Computed values

[r²SCAN+rVV10] Ge4SiC5 [R3m]: formation enthalpy = 0.80 eV per atom
[r²SCAN] BaPbHfNbO₆ [P4/nmm]: a-axis length = 5.812 Å, unit-cell parameter c = 8.221 Å, density = 8.513 g/cc, avg. NN distance rNN = 2.206 Å